DFT results

r²SCAN run on Nb2PSe2 (R-3m) (remark: the magnetic order is undecided) finished: largest site-resolved magnetic moment = 0.06 μ_B, saturation magnetisation μ_0M_s = 0.02 T, magnitude of the spin polarisation of the Fermi-level density of states = 7 %, energetic preference for ferromagnetism over the lowest-lying alternative ordering = 1 meV per magnetic atom
r²SCAN run on Al23GeB8N32 (P1) finished: heat of formation = -1.28 eV/atom
r2SCAN+rVV10 run on VS2 (R-3m) finished: area-normalized exfoliation energy = 14.7 meV/Å²
HSE run on Cs4Rb6K4Si4Te3F24 (R-3m) finished: theoretical smallest direct gap = 3.17 eV, theoretical band gap in the presence of spin-orbit coupling = 2.80 eV